DFT results

Formula	Case	Theory	Remark	Xe 3d5/2 CLS relative to Xe coordinated to 2 F in an isolated XeF₂ molecule [eV]	Initial-state contribution to the Xe 3d5/2 core-level shift relative to Xe bonded to 2 F in gas-phase XeF₂ [eV]	Electronic relaxation part of the xenon 3d5/2 XPS shift, referenced to Xe attached to 2 F in XeF₂ vapour [eV]
bare, unpassivated (001) surface of the monoclinic polymorph of HfO₂	Xe atom (bonded to Hf of the surface) of reacted XeF2 (split into Xe (on Hf) and 2 × F (on Hf)), surface coverage 0.95 nm⁻²	r2SCAN ΔSCF on r2SCAN+rVV10 geometries	not checked against measurements; the surface is metastable, as it has a lower form; other products may be lower	-3.93	-2.76	-1.17